Computed values

Compound & Symmetry & Method & Result \\
\hline
Ru₃Ta & No. 221 & PET-OMat-S (machine-learned potential) & ΔH_f -0.18 eV/atom \\
MgGaAl & Imma & r²SCAN & volume per atom 18.2 Å3/atom \\